Cs2PbBrCl3 [I4mm]
functional: r2SCAN shifted to the HSE06 gap+SOC
theoretical absorption edge offset above E_g: 0.00 eV
E_onset (direct absorption, α = 10/μm): 3.76 eV
direct absorption coefficient at 589 nm: 0.00 per μm
ideal solar cell efficiency for a 0.5 μm thick absorber with direct absorption only: 15.3 %